{"formula": "ZrNbW4", "sg": "#216", "case": "point defect Sc_Zr, 1 in every 4 substituted", "xc": "SCAN", "remark": "doubtful: it includes the strain energy of another functional's geometry", "substitutional energy [eV]": 0.12}
{"formula": "RbKPdBr4", "sg": "#47", "case": "neutral point defect V_Pd, supercell of 28 atoms", "xc": "HSE", "remark": "doubtful", "calculated maximum bandgap in the neighbourhood of the Fermi energy [eV]": 1.775}
{"formula": "(110)-oriented KAuC2 surface", "sg": "#123", "case": "slab thickness = 14.9 Å", "xc": "GGA-PBEsol", "VBM depth below vacuum [eV]": 4.93}
{"formula": "IrRh", "sg": "Pmmn", "case": "(100) surface, 12.1 Å film", "xc": "r2SCAN+SOC", "remark": "doubtful", "DOS within ~0.2 eV of E_F [states/eV per atom]": 1.278}
{"formula": "Pt3NiAl4", "sg": "#123", "case": "point defect Cu_Pt (14-fold site), 1 in every 12 substituted", "xc": "GGA-PBEsol", "DOS within ~0.4 eV of E_F [states/eV per atom]": 0.352}
{"formula": "LaIr2SnSb", "sg": "#67", "case": "point defect Ge_Sn, 1 in every 6 substituted", "xc": "HSE", "substitutional energy [eV]": -0.20}
{"formula": "full-Heusler HfNi2Sn", "case": "point defect W_Hf, 1 in every 8 substituted", "xc": "r2SCAN+SOC", "remark": "doubtful", "substitutional energy [eV]": 2.71}
{"formula": "Sr2CaGa2Ge2", "sg": "Immm", "xc": "PET-OMat-S (machine-learned potential)", "minimum optical phonon frequency ω_min at the Γ point (imaginary modes negative) [cm⁻¹]": 47.86}
{"formula": "(110)-oriented Zr2TaRh surface", "sg": "#123", "case": "slab thickness = 9.3 Å", "xc": "r²SCAN", "DOS within ~0.2 eV of E_F [states/eV per atom]": 0.880}
{"formula": "ordered In0.4Ga0.4Al0.2Sb", "sg": "#119", "case": "point defect Si_Ga, 1 in every 6 substituted", "xc": "DFT-LDA", "remark": "doubtful: it includes the strain energy of another functional's geometry", "substitutional energy [eV]": 1.32}
{"formula": "(111)-oriented Zr3Sn surface", "sg": "#221", "case": "slab thickness = 15.3 Å", "xc": "v2-sregTM", "vacuum work function [eV]": 4.17}
{"formula": "(11-20)-oriented KCrOsO6 surface", "sg": "#149", "case": "slab thickness = 5.1 Å", "xc": "r²SCAN", "remark": "not the ground state", "electron affinity (EA) [eV]": 4.34}
{"formula": "MgBe2Se3", "sg": "Cc", "case": "(010) surface, 11.5 Å film", "xc": "HSEsol", "VBM depth below vacuum [eV]": 6.41}
{"formula": "CaScCu2Ge2", "sg": "#164", "xc": "vdW-DF3-opt1", "remark": "doubtful: it includes the strain energy of another functional's geometry", "E_form [eV per atom]": -0.62}
{"formula": "Cs2NaNbOF5", "sg": "#107", "case": "point defect Ta_Nb, 1 in every 4 substituted", "xc": "HSE", "DOS within ~0.4 eV of E_F [states/eV per atom]": 0.271}
{"formula": "(110)-oriented RbAlS2 surface", "sg": "#40", "case": "slab thickness = 5.2 Å", "xc": "HSE12+SOC", "electron affinity (EA) [eV]": 2.08}
{"formula": "(001)-oriented K2Na2ThO4 surface", "sg": "#12", "case": "slab thickness = 21.3 Å", "xc": "GGA-PBEsol", "electron affinity (EA) [eV]": 0.95}
{"formula": "NaIO3", "sg": "Pnma", "case": "(100) surface, 9.6 Å film", "xc": "HSE", "VBM depth below vacuum [eV]": 7.88}
{"formula": "Mn3CuFe6Al6", "sg": "#5", "xc": "MACE-MPA-0 (machine-learned potential)", "speed of sound (shear waves, polycrystal) [km/s]": 3.181, "Debye temperature from elastic wave velocities [K]": 461.9}
{"formula": "La6SbTe3S2", "sg": "#12", "case": "point defect P_S, 1 in every 6 substituted", "xc": "r²SCAN", "DOS within ~0.4 eV of E_F [states/eV per atom]": 0.510}
{"formula": "(110)-oriented MoMnFeAl surface", "sg": "#216", "case": "slab thickness = 6.1 Å", "xc": "GGA-PBEsol", "vacuum work function [eV]": 4.87}
{"formula": "AsSeCl", "sg": "#186", "xc": "DFT-LDA", "remark": "doubtful", "orientationally averaged electronic relative permittivity ε_r,∞": 11.08, "directionally averaged long-wavelength refractive index": 3.329}
{"formula": "Al6P2As3Sb", "sg": "#6", "case": "neutral point defect Sb_P (site 1 of 2), supercell of 72 atoms", "xc": "GGA-PBEsol", "calculated maximum bandgap in the neighbourhood of the Fermi energy [eV]": 0.603, "calculated energy gap between occupied and unoccupied states [eV]": 0.603}
{"formula": "Mg3Pt12Ag", "sg": "#123", "case": "point defect In_Mg (site 1 of 2), 1 in every 6 substituted", "xc": "r²SCAN", "DOS within ~0.4 eV of E_F [states/eV per atom]": 0.735}
{"formula": "Zr3Ti2N5", "sg": "C2/m", "case": "Hf substituting for Zr (site 1 of 2), 1 in 15", "xc": "GGA-PBEsol", "remark": "doubtful: two programs disagree under PBEsol", "substitutional energy [eV]": 0.00}
{"formula": "SrYAgSSe2", "sg": "Cmcm", "xc": "r2SCAN+rVV10", "E_form [eV per atom]": -1.83}
{"formula": "(110)-oriented HfTiMoNi surface", "sg": "#99", "case": "slab thickness = 4.5 Å", "xc": "HISS+SOC", "calculated electronic band gap [eV]": 0.00}
{"formula": "V5Se4", "sg": "#87", "xc": "WC", "DOS within ~0.4 eV of E_F [states/eV per atom]": 0.714}
{"formula": "CoRhNi2Cu3", "sg": "#11", "xc": "PBEsol+DMFT", "largest screened d-shell local moment in the paramagnetic phase [μB]": 1.019, "maximum short-time (τ = 0) d-shell moment [μB]": 1.685, "ratio of the quasiparticle effective mass to the band mass": 2.141}
{"formula": "La4N2O3", "sg": "#12", "xc": "HSE", "cell parameter a [Å]": 12.19, "b-axis lattice constant [Å]": 3.685, "lattice parameter c [Å]": 9.379, "density [g/cm^3]": 6.056, "mean distance to the closest neighbouring atom [Å]": 2.398, "angle β between the conventional lattice vectors a and c [degrees]": 124.7}
{"formula": "HgZnSe2", "case": "(100) film, about 11 Å thick ({10-10} on the underlying hexagonal axes), with S for the outermost Se", "xc": "HSE", "electron affinity (EA) [eV]": 4.36}
{"formula": "(100)-oriented Ba4Bi2O surface", "sg": "#107", "case": "slab thickness = 10.4 Å", "xc": "PBEsol+D3(BJ)", "electron affinity (EA) [eV]": 0.94}